Formula & Case & Theory & Remark & Result \\
\hline
hydroxylated monoclinic HfO2(-111), with 2.3 terminal OH and 2.3 bridging OH per nm² & reaction O-H* + MoF6 → O-MoF5* + HF (with that O pulled off the surface), 1.31 nm² cell & r²SCAN+rVV10 & not checked against measurements; the gaseous product is hardly bound there & adsorbed-product state energy with respect to the isolated reactants -2.29 eV \\
a-SiO$_{2}$ slab with 4.1 surface OH per nm² & reaction [C8H17O3P]H* + MoCl5 → [C8H17O3P]MoCl4* + HCl at a full inhibitor layer of octylphosphonic acid (bound by OctPO3H2 + OH* → PC8H18O3* + H2O; 4.1 per nm²), cell footprint 1.45 nm² & rev-vdW-DF2//r²SCAN+rVV10 & not checked against measurements; one patch of a glass that a learned potential made; the slab has a lower form & adsorbed-product state energy with respect to the isolated reactants 1.16 eV; ΔE$_{rxn}$ (separated reactants → separated products) 0.14 eV \\
bare TiN(100) & reaction Hf(OtBu)4 → Hf(OtBu)3* + OtBu* (Hf(OtBu)4 = tetrakis(tert-butoxo)hafnium), 1.78 nm² cell & RPBE//r²SCAN+rVV10 & not checked against measurements & adsorbed-product state energy with respect to the isolated reactants 1.91 eV \\